Calculated properties

GGA-PBE gives the (100) surface of Zn5S4Te (space group I-4m2) (4.0 Å film) a calculated lowest direct bandgap of 1.746 eV.